With DFT-PBE, we obtain for SnSiGe2O8 [P-1] (remark: doubtful: the cell and its end members may not have kept one structure) a ΔE_mix vs. P21/c SnGeO4 and P21/c SiGeO4 of -16.41 meV/atom.